Calculated properties

1. intermetallic HfTi2Ga2 (space group P4/mbm, tetragonal), (100)-oriented surface, slab thickness = 7.2 Å: PBEsol DOS within ~0.2 eV of E_F 1.248 states/eV per atom
2. intermetallic HfPdAu2 (space group Pmmn, orthorhombic): BLYP DOS within ~0.2 eV of E_F 0.402 states/eV per atom
3. Y5CuGa4 (space group P4/mmm), (110) surface, 9.8 Å film: HSE06 DOS within ~0.2 eV of E_F 0.447 states/eV per atom
4. PdIn2 (space group I4/mcm), (100) surface, 9.8 Å film: PBEsol DOS within ~0.2 eV of E_F 0.395 states/eV per atom
5. vanadium chromium manganese silicide (VCrMnSi) (space group F-43m, cubic): LDA DOS within ~0.2 eV of E_F 1.000 states/eV per atom, average electron speed at the Fermi level 2.223 10⁵ m/s, spin polarisation of the electronic states near the Fermi level -30.97 %, maximum local spin moment 1.013 μB
6. Ta2NbMo2S10 (space group Cm), sheet, 1 layer: r2SCAN+D3(BJ) DOS within ~0.2 eV of E_F 0.370 states/eV per atom
7. ordered Ba0.75Sr0.25 (space group C2/m, monoclinic), (100)-oriented surface, slab thickness = 12.2 Å: PBEsol DOS within ~0.2 eV of E_F 1.646 states/eV per atom
8. strontium ruthenium lead oxide (SrRuPb2O6) (space group P2_1/c, monoclinic), (001)-oriented surface, slab thickness = 16.6 Å: PBEsol DOS within ~0.2 eV of E_F 0.354 states/eV per atom, spin polarisation of the electronic states near the Fermi level 0.60 %, maximum local spin moment 1.019 μB
9. BaCo2N2 (space group I4/mcm), (101) surface, 7.5 Å film: PBEsol DOS within ~0.2 eV of E_F 0.495 states/eV per atom
10. intermetallic SrAgIn2Sn (space group I4mm, tetragonal), (100)-oriented surface, slab thickness = 4.6 Å: r2SCAN DOS within ~0.2 eV of E_F 0.518 states/eV per atom
11. TaNi7As2 (space group I4/mmm), (100) surface, 7.3 Å film: SOGGA DOS within ~0.2 eV of E_F 0.641 states/eV per atom
12. intermetallic ScAuAgGa (space group F-43m, cubic): LDA DOS within ~0.2 eV of E_F 0.389 states/eV per atom, average electron speed at the Fermi level 6.476 10⁵ m/s
13. intermetallic ScNi2Zn (space group P4/mmm, tetragonal): PBEsol DOS within ~0.2 eV of E_F 0.423 states/eV per atom
14. intermetallic InSn (space group P-6m2, hexagonal), (11-20)-oriented surface, slab thickness = 14.6 Å: PBEsol DOS within ~0.2 eV of E_F 0.538 states/eV per atom
15. scandium ruthenium phosphide (ScRu2P2) (space group I4/mmm, tetragonal), (100)-oriented surface, slab thickness = 7.9 Å: LDA DOS within ~0.2 eV of E_F 0.528 states/eV per atom
16. intermetallic MoPd2 (space group R-3m, rhombohedral), (0001)-oriented surface, slab thickness = 6.7 Å: LDA (VWN) DOS within ~0.2 eV of E_F 1.102 states/eV per atom